Computed values

Crystal & Symmetry & System & Method & Remark & Result & lab value \\
\hline
monoclinic AuCdZr2 & P21/m & - & DFT (PBEsol) & - & average volume per atom 20 Å^3/atom & - \\
NbNi8 & - & (100) film, about 11 Å thick ({110} on the underlying cubic axes), with Cu for the outermost Ni & r2SCAN meta-GGA & - & net magnetization 0.1 μ_B/atom & - \\
monoclinic AuYSrSe3 & P21/m & (010) facet, 10.2 Å thick film & optB88-vdW & - & E_vac − E_CBM 4.3 eV & - \\
InS & Pnnm & - & HISS & - & calculated maximum gap around the Fermi energy 3.062 eV; calculated energy gap between occupied and unoccupied states 3.062 eV & band gap = 2.07 eV (orthorhombic, 4.2 K) \\
monoclinic Ca4SrO5 & C2/m & (010) facet, 5.1 Å thick film & HSE06 hybrid DFT & - & average nearest-neighbor distance 2.291 Å; z_max − z_min of the slab's atomic positions 3.526 Å; shortest interatomic contact 2.196 Å & - \\
cubic Ni3CaO4 & Pm-3n & V_{O}[0] defect, 32-site supercell, all Δμ = 0 relative to the elemental phases & r2SCAN+rVV10 & - & ΔEf 4.6 eV & - \\
rhombohedral AlGa8Pd6 & R-3 & Ga_{i}[0] defect, 30-site supercell, all Δμ = 0 relative to the elemental phases & r2SCAN meta-GGA & doubtful & ΔEf 1.3 eV & - \\
orthorhombic Ag2H2F5 & Immm & (010) facet, 9.6 Å thick film & DFT (PBEsol) & - & density of states within about 0.2 eV of the Fermi energy 0.586 states/eV per atom & - \\
monoclinic CdPb4S2Se3 & Cm & - & DFT (PBEsol) & - & a 7.261 Å; b-axis length 4.195 Å; c-axis lattice parameter 17.25 Å; ρ 7.933 g/cm3; average nearest-neighbor distance 2.922 Å; mean S–neighbor distance (6 nearest neighbors) 2.911 Å & - \\
HfSn3O8 & Cm & Sb substituting for Sn (site 1 of 3), 1 in 9 & r2SCAN+D3(BJ) & - & calculated maximum gap around the Fermi energy 2.704 eV; calculated energy gap between occupied and unoccupied states 0.000 eV & - \\
Y3Ru2Au & P4/mmm & (110) surface, 9.6 Å film & HISS & - & calculated band gap Eg 0.0 eV & - \\
monoclinic OsHCl6 & C2/m & - & DFT-LDA & doubtful & average volume per atom 18 Å^3/atom & - \\
rh-indium oxide & - & (0001) facet, 7.3 Å thick film & r2SCAN meta-GGA & - & E_vac − E_CBM 4.6 eV & In2O3 (Ia-3): electron affinity = 4.3 eV \\
InGa2AlO6 & R-3 & - & DFT (PBEsol) & - & frequency of the lowest Γ-point optical mode (negative values denote imaginary frequencies) 112.8 cm^-1 & - \\
orthorhombic Al4AgNiCo2 & Cmmm & (100) facet, 15.1 Å thick film & DFT (PBEsol) & - & density of states within about 0.2 eV of the Fermi energy 0.509 states/eV per atom & - \\
cubic Rh3La4 & I-43d & La_{i}[0] defect, Rh-rich environment, 28 atoms per supercell & HSE06 hybrid DFT & doubtful: it includes the strain energy of another functional's geometry & ΔEf 3.8 eV & - \\
monoclinic barium titanate & P21/m & (001) facet, 6.3 Å thick film & vdW-DF2 & - & E_vac − E_CBM 2.1 eV & BaTiO3 (P4mm): electron affinity = 3.82 eV \\
tetragonal Ca4Rb2KCsAs4 & I4mm & - & PET-OMAD-S (machine-learned potential) & - & bulk modulus B0 22 GPa & - \\
monoclinic NbNiO4 & C2/m & (100) facet, 11.4 Å thick film & optPBE-vdW & - & net magnetization 0.1 μ_B/atom & - \\
rhombohedral Nb7TaO12 & R3 & - & r2SCAN meta-GGA & - & ΔHf -2.7 eV per atom & - \\
triclinic Sn3Ge3Si8 & P1 & Ge_{Si}[0] defect (site 2 of 8), 42-site supercell, all Δμ = 0 relative to the elemental phases & DFT (PBEsol) & - & ΔEf -0.1 eV & - \\
rhombohedral Pb2CGe & R3m & (11-20) facet, 6.1 Å thick film & r2SCAN+D3(BJ) & doubtful: it includes the strain energy of another functional's geometry & surface energy per unit area 0.0 J/m² & - \\
trigonal TlBaO6I & P312 & F_{O} defect, 1/18 substitution & r2SCAN meta-GGA & - & net spin magnetization integrated over the cell 1 μ_B; highest spin moment of any atom 0.227 μ_B & - \\
cubic trimanganese silicide & Fm-3m & - & AM05 & doubtful & net magnetization 0.3 μ_B/atom & - \\